- MnGeO4 (space group I4_1md): r2SCAN+rVV10 magnetic moment per atom 0.0 Bohr magnetons per atom
- Li2MoO4 (space group R-3): DD-r2SCANH with spin-orbit coupling calculated band gap Eg 8.2 eV
- Ta2ZrC2 (space group Immm): r²SCAN magnetic moment per atom 0.0 Bohr magnetons per atom
- VZrSi (space group P4/nmm): r²SCAN (remark: the magnetic order is undecided) magnetic moment per atom 0.0 Bohr magnetons per atom
- Na2Sr3LaCuZn4Si5 (space group P63mc): r2SCAN+rVV10 bulk elastic modulus 50 GPa
- SnW13V3As (space group Amm2): r²SCAN ΔHf 0.0 eV per atom
- Al3GeS2 (space group P3m1): r²SCAN magnetic moment per atom 0.0 Bohr magnetons per atom
- Pt3CuO4 (space group Pmmm): r²SCAN ΔHf -0.5 eV per atom
- HfOS (hafnium oxysulfide) (space group P4/nmm): HSE calculated min. direct gap 1.99 eV, calculated band gap in the presence of spin-orbit coupling 1.87 eV
- Nb2Zr4Sc4KC9F2 (space group R-3m): r2SCAN+rVV10 ρ 5.35 g/cm3, decomposition energy (negative if stable) 63 meV per atom, cohesive energy Ec 6.98 eV per atom, DOS at the Fermi level 0.14 per eV per atom
- Cs2S3O10 (space group P-1): r2SCAN+rVV10 ΔHf -1.7 eV per atom
- IrPt4NiCu4Te11I4 (space group C2/m): r2SCAN+rVV10 shear modulus μ 17 GPa, E-modulus 45 GPa
- TiNbO3(PO4) (space group Pc): HSE calculated band gap Eg 3.8 eV
- Zn8Ni8B (space group I4/mmm), slab: large: r²SCAN DFT-r2SCAN H2O adsorption energy -0.69 eV
- Na3Ta3W8N16 (space group R-3m): r2SCAN+rVV10 magnetic moment per atom 0.0 Bohr magnetons per atom
- V2SiO4 (space group Fd-3m): r2SCAN+U ρ 4.61 g/cm3, decomposition energy (negative if stable) -43 meV per atom
- Sn8Ni7Mg9 (space group F-43m), (110) surface, spin-unpolarized: r²SCAN surface energy 1.0 J/m^2
- PtPdOs3Ru5 (space group Pm): HSE06+D3 ρ 17.17 g/cm3, decomposition energy (negative if stable) 24 meV per atom
- CrBa3O5 (space group P4/mmm): GGA-PBEsol shear modulus μ 48 GPa, E-modulus 126 GPa
- AlRe (space group P4/nmm): r²SCAN magnetic moment per atom 0.0 Bohr magnetons per atom
- TiAl20NiBaNa2O35 (space group P-1): r²SCAN largest site-resolved magnetic moment 1.63 Bohr magnetons, volume magnetization μ0M 0.00 T, energetic preference for ferromagnetism over the lowest-lying alternative ordering -2 meV per magnetic atom
- Co3Rh8Ge4 (space group P4/mmm): r²SCAN largest site-resolved magnetic moment 1.99 Bohr magnetons, volume magnetization μ0M 0.44 T, abs((N_↑ − N_↓)/(N_↑ + N_↓)) at EF 26 %, energetic preference for ferromagnetism over the lowest-lying alternative ordering 22 meV per magnetic atom
- Fe2LaP2 (space group I4/mmm): GGA-PBEsol ΔHf -1.1 eV per atom
- AlScY (space group P6_3/mmc): r²SCAN bulk elastic modulus 63 GPa
- Ga2Ti4C3 (space group R-3m): r²SCAN ρ 5.29 g/cm3, cohesive energy Ec 6.07 eV per atom, DOS at the Fermi level 0.366 per eV per atom
- InHg2AgS4 (space group Cm): r2SCAN+rVV10 calculated band gap Eg 0.0 eV
- Mg3AsP (space group P3m1): HSE calculated min. direct gap 2.20 eV
- Fe4CaP2 (space group P4_2/mnm): r²SCAN atomic volume 14 Å^3/atom
- Zr7GdO15F (space group Cm): HSE calculated band gap Eg 5.7 eV
- Na4B3C21 (space group Amm2): r²SCAN ΔHf -0.1 eV per atom
- ZnInGa2AsS4 (space group P1): r2SCAN+rVV10 shear modulus μ 27 GPa, E-modulus 68 GPa
- Al5Ba3KSiO12Te (space group P2), (110) surface: r²SCAN (remark: perhaps lowered by a distortion) surface energy 0.9 J/m^2